Computed values

Calculations on the (110) surface plane of ordered MgS0.5Te0.5 (I-42d) (film thickness 10.7 Å) with HISS yield a CBM depth below vacuum of 2.89 eV.

Calculations on the (11-20) surface plane of Ti2Ta2Ru3Cu (R3m) (film thickness 10.9 Å) with r2SCAN meta-GGA yield a γ_surf of 2.25 J/m2.

With r2SCAN meta-GGA, we obtain for a Pd atom occupying an Au lattice site (5-fold site) in BaAu2GaAl (Cmme) (substitution level 1/12) a mean density of states in a window of roughly ±0.4 eV centred on EF of 0.536 states/eV per atom.

Calculations on a neutral Au-on-Ag antisite defect (site 1 of 2) in PdAuAg6 (P-6m2) (supercell of 24 atoms) with HSE06 hybrid DFT yield a mean density of states in a window of roughly ±0.4 eV centred on EF of 0.235 states/eV per atom.

With HSE06 hybrid DFT, we obtain for a neutral B interstitial in LaTiGe3 (P63/mmc) (30-atom cell) a mean density of states in a window of roughly ±0.4 eV centred on EF of 0.302 states/eV per atom.

Calculations on a Re atom occupying a Mo lattice site in MoPt2Cu (P4/mmm) (substitution level 1/8) with HSE06 hybrid DFT yield a mean density of states in a window of roughly ±0.4 eV centred on EF of 0.416 states/eV per atom.

Calculations on Au substituting for Ag in K3Ag2F7 (Ccce) (1 in 4) with r2SCAN meta-GGA (remark: doubtful: the average over energy may be far from the value at the Fermi level itself, and can even change the other way) yield a mean density of states in a window of roughly ±0.4 eV centred on EF of 0.231 states/eV per atom.

With r2SCAN+SOC, we obtain for an Al atom occupying a B lattice site in NiB (C2/c) (substitution level 1/16) (remark: doubtful: it includes the strain energy of another functional's geometry) a substitutional energy of 1.61 eV.